Computed values

At the r²SCAN level, Ba2Ag2WTe5 (P-3) shows a net magnetic moment μ of 0.00 μB/atom.
According to r2SCAN+rVV10, N2OSmTa (No. 62) (remark: 4f moments left out) has a net magnetic moment μ of 0.00 μB/atom.
According to r2SCAN+rVV10, MgPd2V4 (No. 139) has a net magnetic moment μ of 0.00 μB/atom.
According to r2SCAN+rVV10, Al2As2BeTe (No. 156) has a net magnetic moment μ of 0.00 μB/atom.
At the HSE level, Al2WO6 (P-31m) shows a net magnetic moment μ of 0.00 μB/atom.
According to r2SCAN+rVV10, Mo2N6W (No. 63) has a net magnetic moment μ of 0.00 μB/atom.
According to HSE, BaLaNO5Tc2 (No. 123) has a net magnetic moment μ of 0.00 μB/atom.
According to r2SCAN+D4, As2Te3 (No. 161) has a net magnetic moment μ of 0.00 μB/atom.
According to r2SCAN+rVV10, BiCu3S4Sn (No. 1) has a net magnetic moment μ of 0.00 μB/atom.
According to r²SCAN, C2Fe2Ge2HoMn2Sm (No. 8) (remark: 4f moments left out) has a net magnetic moment μ of 0.00 μB/atom.
According to r²SCAN, GeLaMn2Si (No. 107) has a net magnetic moment μ of 0.00 μB/atom.
At the r²SCAN level, NiWN2 (P63/mmc) shows a net magnetic moment μ of 0.00 μB/atom.
According to HSE, La2O9Re3 (No. 176) has a net magnetic moment μ of 0.00 μB/atom.
According to r²SCAN, MgPd4Pt35 (I4/m) has a net magnetic moment μ of 0.00 μB/atom.
At the r²SCAN level, Co3FeRh4Si4 (No. 6) shows a net magnetic moment μ of 0.55 μB/atom.
According to r²SCAN, CaMnO2 (Amm2) has a net magnetic moment μ of 0.00 μB/atom.
At the r2SCAN+rVV10 level, BCCeCsO6 (No. 9) shows a net magnetic moment μ of 0.00 μB/atom.
According to r2SCANh, Li6ScMg6AlP8 (F-43m) has a net magnetic moment μ of 0.00 μB/atom.
At the r2SCAN+rVV10 level, AlO6SbSi (No. 149) shows a net magnetic moment μ of 0.00 μB/atom.
According to r²SCAN, As4Ba2Fe3Pd (No. 72) has a net magnetic moment μ of 0.00 μB/atom.
At the r2SCAN+rVV10 level, Cu2HgO4Sn2 (No. 14) shows a net magnetic moment μ of 0.00 μB/atom.
At the r2SCAN+rVV10 level, Fe2PdS4 (P21/c) shows a net magnetic moment μ of 0.00 μB/atom.
According to r2SCAN+rVV10, BBiMnY2 (No. 13) (remark: the magnetic order is undecided) has a net magnetic moment μ of 0.24 μB/atom.
At the r²SCAN level, AlGeMn6Ti4 (No. 38) shows a net magnetic moment μ of 0.20 μB/atom.
At the GGA-PBEsol level, B2CoTa2 (No. 127) (remark: the magnetic order is undecided) shows a net magnetic moment μ of 0.00 μB/atom.
According to r²SCAN, N5Ta2V (No. 11) has a net magnetic moment μ of 0.00 μB/atom.
At the r2SCAN+rVV10 level, CoPt2Te4 (P-3m1) (remark: the magnetic order is undecided) shows a net magnetic moment μ of 0.24 μB/atom.
According to r²SCAN, antifluorite Rb2O (Fm-3m) has a net magnetic moment μ of 0.00 μB/atom.
At the r²SCAN level, Al3Ga4Mn9 (No. 123) shows a net magnetic moment μ of 0.00 μB/atom.
According to r²SCAN, C13MnTi15 (No. 160) has a net magnetic moment μ of 0.00 μB/atom.
According to r²SCAN, BiGaO3 (Pmc21) has a net magnetic moment μ of 0.00 μB/atom.
At the r²SCAN level, InN5SiZr2 (No. 14) shows a net magnetic moment μ of 0.00 μB/atom.